DFT results

At the PBEsol+DMFT level, cubic CrCu<sub>2</sub>In (Fm-3m) shows a highest long-lived on-site d-electron moment in the paramagnetic (PM) phase of 3.999 Bohr magnetons and an instantaneous d-shell moment (maximum over sites) of 4.137 Bohr magnetons.
According to WC, cubic Zn<sub>2</sub>Si (Fm-3m) (remark: doubtful: it includes the strain energy of another functional's geometry) has an E<sub>f</sub> of 0.12 eV atom⁻¹.
At the PET-OMat-S (machine-learned potential) level, orthorhombic V<sub>2</sub>Ni<sub>3</sub>Pd<sub>3</sub> (Pmmm) (1/1 superlattice) shows a Hill shear modulus of 84.56 GPa, a Hill Young's modulus E<sub>H</sub> of 221.0 GPa, a polycrystalline Poisson's ratio ν (Hill average) of 0.307, a speed of sound (longitudinal, polycrystalline) of 5.638 km s⁻¹, a polycrystalline shear wave velocity of 2.976 km s⁻¹ and a Debye temperature (elastic) of 421.4 K.
At the r2SCAN meta-GGA level, orthorhombic ordered Ta<sub>0.5</sub>Nb<sub>0.5</sub>N (Pbcm) (2/2 superlattice) shows an E<sub>f</sub> of -1.28 eV atom⁻¹.
At the r2SCAN meta-GGA level, orthorhombic ordered Cs<sub>0.5</sub>Rb<sub>0.5</sub>Mg<sub>0.5</sub>Cd<sub>0.5</sub>Sb (Pmm2) (1/1 superlattice) shows an E<sub>f</sub> of -0.63 eV atom⁻¹.
According to PET-OMat-S+D3(BJ) (machine-learned potential), monoclinic Ca<sub>2</sub>MoSeO<sub>8</sub> (P2/c) (2/2 superlattice) has a Hill shear modulus of 40.05 GPa, a Hill Young's modulus E<sub>H</sub> of 103.4 GPa, a polycrystalline Poisson's ratio ν (Hill average) of 0.291, a speed of sound (longitudinal, polycrystalline) of 5.726 km s⁻¹, a polycrystalline shear wave velocity of 3.110 km s⁻¹ and a Debye temperature (elastic) of 441.6 K.
At the DFT (PBEsol) level, tetragonal WRh<sub>2</sub>Cu (I4/mmm) shows an E<sub>f</sub> of -0.15 eV atom⁻¹.
According to HSE06 hybrid DFT, HfLi2AgAuHg (Pm) (1 + 1 superlattice) has a volume per atom of 18.1 A^3/atom.
According to SevenNet-l3i5 (machine-learned potential), hexagonal ordered Na<sub>0.5</sub>Li<sub>0.5</sub>BC (P-6m2) (2/2 superlattice) has a volume per atom of 8.6 A^3/atom.
According to PET-MAD-S 1.6 (machine-learned potential), tetragonal BaPbTi<sub>2</sub>S<sub>6</sub> (P4/mmm) (1/1 superlattice) has an E<sub>f</sub> of -1.49 eV atom⁻¹.
At the DFT (PBEsol) level, MgLa2N2 (I4/mmm) shows a volume per atom of 18.9 A^3/atom.
At the MACE-MPA-0 (machine-learned potential) level, tetragonal TiW<sub>2</sub>Mn (P4/nmm) shows an E<sub>f</sub> of -0.12 eV atom⁻¹.
According to DFT (PBEsol), MoAs2 (P63/mmc) has a power reflection coefficient at 589 nm of 44.95 %, an index of refraction n for 589 nm light of 4.181, an extinction coefficient at 589 nm of 1.881, an index of refraction n for 193 nm light of 1.324 and an extinction coefficient at 193 nm of 2.525.
According to r2SCAN meta-GGA, rhombohedral ordered Zn<sub>0.5</sub>Cd<sub>0.5</sub>TiO<sub>3</sub> (R3) (1/1 superlattice) has a volume per atom of 10.9 A^3/atom.
At the TASK level, monoclinic ordered TaTeSe<sub>1.5</sub>S<sub>1.5</sub> (Pm) (1/1 superlattice) shows a DOS within ~0.4 eV of E<sub>F</sub> of 0.255 states/eV per atom.
According to EAM (force field), Fe4PtNi (P6/mmm) has a highest Gamma-point phonon wavenumber of the calculated cell of 323.5 cm⁻¹.